Calculated properties

compound & symmetry & system & method & result \\
\hline
BaCu$_{2}$HfS$_{4}$ & I222, orthorhombic & +1.2% uniaxial strain along [100] & r²SCAN & unit cell dimension a 6.224 Å; b 7.472 Å; lattice parameter c 8.305 Å; density ρ 4.910 g/cm3; mean nearest-neighbor separation 2.351 Å; shortest Hf–neighbor distance in the first coordination shell 2.406 Å \\
Br$_{2}$S$_{2}$Zr & C2/m, monoclinic & - & HSE06+D3 & unit cell dimension a 6.753 Å; b 12.05 Å; lattice parameter c 7.144 Å; density ρ 3.849 g/cm3; mean nearest-neighbor separation 2.415 Å; conventional unit-cell parameter β 110.7 deg \\
BrCl$_{5}$Cs$_{2}$Ga$_{2}$ & P1, triclinic & +1% biaxial strain in the (001) plane & GGA-PBEsol & unit cell dimension a 6.248 Å; b 7.294 Å; lattice parameter c 8.345 Å; density ρ 3.139 g/cm3; mean nearest-neighbor separation 2.517 Å; shortest Cs–neighbor distance in the first coordination shell 3.526 Å \\
HfTiNbN3 & I4mm & - & r²SCAN & unit cell dimension a 3.108 Å; lattice parameter c 13.37 Å; density ρ 9.290 g/cm3; mean nearest-neighbor separation 2.141 Å \\